First-principles data

Crystal, Space group, Functional, Energy of formation [eV/atom]
Mo2PtRh, P4/mmm, PET-MAD-S 1.6 (machine-learned potential), -0.25